{"compound": "NH4NaPO3F·H2O", "space_group": "Pc, No. 7", "method": "r²SCAN+rVV10", "C46 [GPa]": 0.8}
{"compound": "PtIrCoTi", "space_group": "Pmmm, No. 47", "method": "DFT-r2SCAN", "C44 [GPa]": 200, "C55 [GPa]": 161, "C66 [GPa]": 153}
{"compound": "CuSr2Ge", "space_group": "P21/m, No. 11", "method": "DFT-r2SCAN", "C11 [GPa]": 39.1, "C12 [GPa]": 18.1, "C13 [GPa]": 16.4, "C22 [GPa]": 95.5, "C23 [GPa]": 17.9, "C33 [GPa]": 55.9}
{"compound": "Pt5Tl2S6", "space_group": "P21/c, No. 14", "method": "DFT-r2SCAN", "C11 [GPa]": 123, "C12 [GPa]": 50.9, "C13 [GPa]": 67.5, "C22 [GPa]": 131, "C23 [GPa]": 44.7, "C33 [GPa]": 86.5}
{"compound": "C10H7Cl2NO", "space_group": "P-1, No. 2", "method": "r²SCAN+rVV10", "C45 [GPa]": -0.1, "C46 [GPa]": -0.3, "C56 [GPa]": 1.3}
{"compound": "BaTa2O6", "space_group": "Pbam", "method": "DFT-r2SCAN", "C44 [GPa]": 68.0, "C55 [GPa]": 94.2, "C66 [GPa]": 59.3}
{"compound": "CaB2S4", "space_group": "R-3", "method": "DFT-r2SCAN", "C11 [GPa]": 84.6, "C12 [GPa]": 37.6, "C13 [GPa]": 8.7, "C33 [GPa]": 36.9, "C44 [GPa]": 3.0, "C14 [GPa]": -1.2}
{"compound": "K2Mg2TeO6", "space_group": "C2/m", "method": "DFT-r2SCAN", "C44 [GPa]": 30.9, "C55 [GPa]": 23.8, "C66 [GPa]": 67.4, "C15 [GPa]": -5.3, "C25 [GPa]": 4.9, "C35 [GPa]": -2.1}
{"compound": "ZrPtZn", "space_group": "Cmcm", "method": "DFT-r2SCAN", "C11 [GPa]": 231, "C12 [GPa]": 144, "C13 [GPa]": 111, "C22 [GPa]": 201, "C23 [GPa]": 139, "C33 [GPa]": 243}
{"compound": "MoTa2O6", "space_group": "P42/mnm, No. 136", "method": "r²SCAN+U", "C11 [GPa]": 307, "C12 [GPa]": 231, "C13 [GPa]": 150, "C33 [GPa]": 358, "C44 [GPa]": 76.3, "C66 [GPa]": 246}
{"compound": "AcHICl", "space_group": "R3m, No. 160", "method": "r²SCAN+rVV10", "C11 [GPa]": 75.9, "C12 [GPa]": 18.9, "C13 [GPa]": 10.8, "C33 [GPa]": 22.7, "C44 [GPa]": 8.2, "C14 [GPa]": 1.9}
{"compound": "Bi3Pd2", "space_group": "R-3c, No. 167", "method": "r²SCAN+rVV10", "C11 [GPa]": 110, "C12 [GPa]": 81.4, "C13 [GPa]": 70.6, "C33 [GPa]": 94.4, "C44 [GPa]": 3.3, "C14 [GPa]": 3.6}
{"compound": "MnSc3B7", "space_group": "Cmcm, No. 63", "method": "DFT-r2SCAN", "C11 [GPa]": 422, "C12 [GPa]": 85.2, "C13 [GPa]": 75.1, "C22 [GPa]": 380, "C23 [GPa]": 84.1, "C33 [GPa]": 475}
{"compound": "MnZn2PN4", "space_group": "I-42m, No. 121", "method": "DFT-r2SCAN", "C11 [GPa]": 294, "C12 [GPa]": 153, "C13 [GPa]": 141, "C33 [GPa]": 247, "C44 [GPa]": 110, "C66 [GPa]": 135}
{"compound": "Sn3RuY3", "space_group": "C2/m, No. 12", "method": "DFT-r2SCAN", "C11 [GPa]": 143, "C12 [GPa]": 57.7, "C13 [GPa]": 43.4, "C22 [GPa]": 115, "C23 [GPa]": 69.9, "C33 [GPa]": 130}
{"compound": "InZn5Mg6", "space_group": "P2/m, No. 10", "method": "DFT-r2SCAN", "C46 [GPa]": -0.7}